Calculated properties

In experiments on unstrained TiN (NaCl type, Fm-3m), the resistivity is 22 μΩ cm. Calculations on titanium nitride (ε = +3.6% along [001], all other strain components zero) with DFT (PBEsol) yield a ρ(300 K) of 18.3 μΩ-cm. Measurements on ZnF2 (P42/mnm) at ambient pressure find a band gap of 7.0 eV. With DFT (LDA), we obtain for tetragonal zinc fluoride (under an applied pressure of 12 GPa) a theoretical band gap of 3.48 eV. With DFT (PBEsol), we obtain for TiNbMoAl [F-43m, cubic] (with the lattice vectors of TiNbMoRu) (remark: doubtful) an electron-phonon mass enhancement parameter λ of 0.076 and an electronic MFP λ_e (T = 300 K) of 28.08 nm. Calculations on potassium lanthanum sulfide [R-3m, rhombohedral] (under an applied pressure of 1.5 GPa) with HSE06@PBE yield a theoretical lowest direct bandgap of 3.762 eV. Calculations on alpha-tantalum (biaxial ε_∥ = -0.75%, (001) plane) with DFT (PBE) yield a basal-plane ρλ of 4.203 10⁻¹⁶ Ω m², a ρ_0 × λ (∥ c) of 4.369 10⁻¹⁶ Ω m², a strain energy of 1.370 meV/atom and an average in-plane stress (σ_xx + σ_yy)/2 (tensile > 0) of -1.701 GPa. Calculations on Li8Se3S [Pm-3m] with PET-OMat-S (machine-learned potential) yield a compression modulus of 33 GPa. When Ga0.5In0.5P (alloy, F-43m) is measured, the band gap is 1.9 eV (298 K, direct, random alloy (disordered Ga/In)). Calculations on CuAu-ordered InGaP2 [P-4m2] with DFT (LDA) yield a theoretical lowest direct bandgap of 0.944 eV. Calculations on WHfC2 [P-6m2, hexagonal] with DFT (r2SCAN) yield a ρ_calc of 12.19 g/cm3, an average nearest-neighbor distance ⟨d_NN⟩ of 2.143 Å, a lattice parameter a of 3.712 Å, a c-axis length of 4.410 Å and an average nearest-neighbor distance at the 4-coordinate Hf site of 2.159 Å. Experimentally, CaS (Fm-3m) has a band gap of 4.4 eV (indirect). With GW (G0W0 from PBE), we obtain for rock-salt calcium sulfide [Fm-3m, cubic] a theoretical band gap of 4.04 eV. With DFT (r2SCAN), we obtain for RuAgCu2 [P3m1] a density of states within about 0.2 eV of the Fermi energy of 0.752 states/eV per atom, a mean Fermi velocity ⟨v_F⟩ of 4.482 10⁵ m/s, an isotropically averaged Drude plasma energy of 6.305 eV, a Drude ħω_p (ab-plane component) of 6.847 eV, a free-carrier plasma energy in the c direction of 5.051 eV and an orientationally averaged ρλ figure of merit of 7.357 10⁻¹⁶ Ω m². With PET-OMat-S (machine-learned potential), we obtain for HfNb2N3 [I4/mmm] a heat of formation of -1.27 eV per atom. Calculations on BaAlSiH [P3m1] with DFT (PBEsol) yield a compression modulus of 54 GPa. With rigid-ion Morse (force field), we obtain for alpha-quartz silica a lowest Γ-point phonon frequency excluding acoustic modes (imaginary reported as negative) of 166.2 1/cm. With DFT (LDA), we obtain for In2PSb [R-3m] a heat of formation of -0.02 eV per atom. With revPBE, we obtain for Ba [Im-3m] (at 3 GPa) a mean Fermi velocity ⟨v_F⟩ of 4.332 10⁵ m/s, an isotropically averaged Drude plasma energy of 3.499 eV and an orientationally averaged ρλ figure of merit of 18.93 10⁻¹⁶ Ω m². Calculations on HfZr3N4 [P4/mmm, tetragonal] with DFT (PBEsol) yield a compression modulus of 273 GPa.